DFT results

[MVS] Ni3PtO6 in R3, rhombohedral, +1% biaxial strain in the (0001) plane: largest atomic spin magnetic moment = 1.605 μB